Computed values

| Formula | Symmetry | System | Theory | Remark | Result |
|---|---|---|---|---|---|
| Si$_{4}$CGe$_{3}$ | Amm2 | under uniaxial strain of +3% in the [100] direction | GFN1-xTB (tight binding) | - | mean density of states in a window of roughly ±0.2 eV centred on E$_{F}$ 0.152 states/eV per atom; strain energy per atom 4.755 meV per atom; axial stress under uniaxial loading (tensile positive) 2.637 GPa |
| NbB$_{2}$ | P6/mmm | in the ZrB$_{2}$ lattice | rev-vdW-DF2 | - | mean density of states in a window of roughly ±0.2 eV centred on E$_{F}$ 0.426 states/eV per atom; Fermi-surface average of v$_{F}$ 7.156 10⁵ m/s |
| TiMnSi2 | P21 | - | r²SCAN | - | mean density of states in a window of roughly ±0.2 eV centred on E$_{F}$ 0.489 states/eV per atom; spin polarisation in the vicinity of the Fermi level 9.72 %; highest spin moment of any atom 1.692 μ_B |
| CuZnO$_{2}$ | C2/m | - | r²SCAN | - | mean density of states in a window of roughly ±0.2 eV centred on E$_{F}$ 0.563 states/eV per atom |
| YInN$_{2}$ | P4/mmm | +2% uniaxial deformation along [110], cell otherwise fixed | PW91 | doubtful | mean density of states in a window of roughly ±0.2 eV centred on E$_{F}$ 0.039 states/eV per atom |
| V$_{3}$Mn$_{3}$Sn$_{2}$ | P-6m2 | +1.6% (0001) biaxial strain | revPBE | - | mean density of states in a window of roughly ±0.2 eV centred on E$_{F}$ 0.823 states/eV per atom; spin polarisation in the vicinity of the Fermi level 21.64 %; highest spin moment of any atom 1.348 μ_B |
| LiLaSnP$_{2}$ | Pmmm | in the LiLaPbP$_{2}$ lattice | GGA-PBEsol | - | mean density of states in a window of roughly ±0.2 eV centred on E$_{F}$ 0.301 states/eV per atom |
| TaW2N3 | R32 | - | GGA-PBE | - | mean density of states in a window of roughly ±0.2 eV centred on E$_{F}$ 0.461 states/eV per atom |